formula	symmetry	case	method	remark	ΔEB(Zn 2p) relative to the perfect crystal [eV]
zinc-blende ZnS	F-43m	vacancy-hydrogen pair (V_Zn–H_i), charge -1, atom: Zn with 4 S at 2.27 to 2.38 Å, 3.7 Å from the defect	HSE06 ΔSCF on r2SCAN geometries	such values missed their lab check, which had only other elements	-0.59